Calculated properties

compound  symmetry  system  measured  method  result
AlAs₄GaIn₂  P3m1  indium-site cadmium (site 1 of 2), 1-in-8 replacement  -  r²SCAN  lattice constant a 4.132 Å; lattice constant c 13.79 Å; mean distance from the doped site to its 4 nearest neighbours 2.600 Å; change in volume per atom -0.408 %
InN  F-43m  -  band gap 0.61 eV (zincblende, direct)  B3LYP  calculated widest gap near the Fermi level 0.902 eV; calculated gap between filled and empty levels 0.902 eV
Au₄Ca₂MgSr  R-3m  -  -  PBEsol  elastic constant C33 39.16 GPa; elastic constant C44 8.81 GPa; Poisson's ratio (Hill average) 0.383; longitudinal speed of sound in a polycrystal 2.515 km/s; transverse speed of sound in a polycrystal 1.094 km/s; elastic Debye temperature 129.9 K
Cr₃W₁₃  Amm2  tungsten-site hafnium (site 2 of 7), 1-in-26 replacement  -  SG4  density of states within about 0.4 eV of the Fermi level 0.549 states/eV per atom
AsGa₃InP₃  Cm  phosphorus-site antimony (site 2 of 4), 1-in-12 replacement  -  r²SCAN  calculated widest gap near the Fermi level 1.216 eV; calculated gap between filled and empty levels 1.216 eV
BiLa₄Mg₄O₂Sb₃  Amm2  -  -  PBEsol  calculated band gap 0.00 eV
GeSn  Cm  germanium-site phosphorus (site 4 of 4), 1-in-16 replacement  -  PBEsol  density of states within about 0.4 eV of the Fermi level 0.233 states/eV per atom
As₄In₅P  Imm2  (100) surface, 8.5-Å-thick slab  -  PBEsol  ionization energy 4.97 eV